Calculations on ZrHfGa4 in P6/mmm, no. 191 with DFT (PBEsol) yield an incompressibility of 123 GPa.